DFT results

SCAN+rVV10 gives a neutral Va_Si center in CaPdAlSi2 (space group I-4m2, #119) (vs. pure elements, 45 atoms/cell) (remark: doubtful: it includes the strain energy of another functional's geometry) a defect formation energy of 1.23 eV. r2SCAN+D3(BJ)-ATM+SOC predicts that a neutral Va_Ge center (site 3 of 5) in Si8CGe7 (space group Pmm2, #25) (vs. pure elements, 32 atoms/cell) (remark: doubtful: it includes the strain energy of another functional's geometry) has a defect formation energy of 2.97 eV. r2SCAN gives a neutral Hf_Rh center in Hf3Rh2Al3 (space group P-62m, #189) (vs. pure elements, 24 atoms/cell) a defect formation energy of 4.09 eV. r2SCAN gives a neutral Zn_Cu center in RuCuZn2 (space group C2/m, #12) (vs. pure elements, 36 atoms/cell) a defect formation energy of 0.08 eV. PBEsol predicts that a neutral Va_Te center (site 2 of 2) in a sheet of Mo2SSeTe2 (vs. pure elements, 36 atoms/cell) has a defect formation energy of 2.19 eV. PET-OMat-S (machine-learned potential) predicts that a neutral Va_Cu center in CaCuF6 (space group R-3, #148) (vs. pure elements, 32 atoms/cell) has a defect formation energy of 8.67 eV. r2SCAN+D3(BJ) predicts that a neutral Cl vacancy (site 2 of 3) in TiN3Cl3 (space group P-1) (28-atom cell, from the pure elements) has a defect formation energy of 2.31 eV. PBEsol gives a neutral Y_Zn center in YInZnS3 (space group Cmcm, #63) (vs. pure elements, 36 atoms/cell) (remark: doubtful: the cell's symmetry or starting geometry may have kept it from a lower structure) a defect formation energy of -0.96 eV. PBEsol gives a neutral Va_Nb center (next to 6 N) in Nb2CN (space group P-6m2, #187) (vs. pure elements, 32 atoms/cell) a defect formation energy of 3.43 eV. AM05 predicts that a neutral Zn vacancy (next to 4 Se) in Mg2Zn2Se3Te (space group Cm) (32-atom cell, from the pure elements) (remark: doubtful: it includes the strain energy of another functional's geometry) has a defect formation energy of 3.34 eV. r2SCAN gives a neutral P_Al center in Ti6Al2P (space group P-62m, #189) (vs. pure elements, 54 atoms/cell) a defect formation energy of -2.40 eV. HSE06 predicts that a neutral Va_O center in lithium peroxide (LiO) (space group P-6m2, #187) (supercell of 48 atoms, under oxygen-rich conditions) (remark: doubtful: it includes the strain energy of another functional's geometry) has a defect formation energy of -0.02 eV. HSE06 predicts that a neutral Va_Ga center (8-fold site) in Ca3Cu2Ga9 (space group C2/m, #12) (vs. pure elements, 28 atoms/cell) (remark: doubtful: it includes the strain energy of another functional's geometry) has a defect formation energy of 1.31 eV. rSCAN gives a neutral Va_Sn center (site 2 of 3) in SnGe (space group P-6m2, #187) (supercell of 36 atoms, under germanium-rich conditions) (remark: doubtful: it includes the strain energy of another functional's geometry) a defect formation energy of 2.22 eV. HSE06+D3(BJ) gives a neutral Va_Se center in ZrNbSe2Te2 (space group P2/m, #10) (vs. pure elements, 24 atoms/cell) (remark: doubtful: it includes the strain energy of another functional's geometry) a defect formation energy of 2.37 eV. AM05 predicts that a neutral P vacancy (site 1 of 3) in In8P3As5 (space group R3m) (48-atom cell, from the pure elements) (remark: doubtful: it includes the strain energy of another functional's geometry) has a defect formation energy of 2.34 eV. r2SCAN predicts that a neutral Pt vacancy (next to 3 Se and 3 Te) in Pt3TeS2Se3 (space group P3m1) (36-atom cell, from the pure elements) (remark: doubtful: it includes the strain energy of another functional's geometry) has a defect formation energy of 2.51 eV. r2SCAN predicts that a neutral Va_Al center (next to 8 Al, 2 Nb and 2 Ta) in TaNbMoAl9 (space group Cm, #8) (vs. pure elements, 36 atoms/cell) has a defect formation energy of 1.64 eV. r2SCAN+rVV10 predicts that a neutral C_i center in CoPt6Sn (space group P4/mmm, #123) (vs. pure elements, 32 atoms/cell) (remark: doubtful: it includes the strain energy of another functional's geometry) has a defect formation energy of 2.60 eV. HSE06 gives a neutral Al vacancy (site 1 of 2) in LaFeAl2O6 (space group R3) (40-atom cell, from the pure elements) (remark: not the ground state; doubtful: it includes the strain energy of another functional's geometry) a defect formation energy of 11.94 eV. MACE-MPA-0 (machine-learned potential) gives a neutral S vacancy (site 1 of 2) in Y8C3NS4 (space group R-3m) (32-atom cell, from the pure elements) a defect formation energy of 4.33 eV. MS0 gives a neutral Al_Ga center (site 4 of 4) in InGa4AlP6 (space group Pmm2, #25) (vs. pure elements, 24 atoms/cell) (remark: doubtful: it includes the strain energy of another functional's geometry) a defect formation energy of -0.74 eV. PET-OMAD-S (machine-learned potential) gives a neutral Sb vacancy in Y8SnSb3Te4 (space group R-3m) (32-atom cell, from the pure elements) a defect formation energy of 3.46 eV. GAM gives a neutral H_i center in CoNi3Ge2Si2 (space group Amm2, #38) (vs. pure elements, 32 atoms/cell) (remark: doubtful: it includes the strain energy of another functional's geometry) a defect formation energy of 0.61 eV.